DFT results

monoclinic AuCrS2 (space group No. 13) by PBEsol (remark: not the ground state; without LO-TO splitting) → top zone-centre optical mode 397 cm-1
tetragonal Al2GaP2As (space group No. 107), biaxially strained by +1.5% in the (110) plane by PBEsol → volume per atom 17.2 Å³/atom
monoclinic WSn2S6 (space group No. 12) by r2SCAN+rVV10 → volume per atom 22.3 Å³/atom
Mg2Ru2Ga3 (space group C2/m) by PBEsol → enthalpy of formation -0.23 eV per atom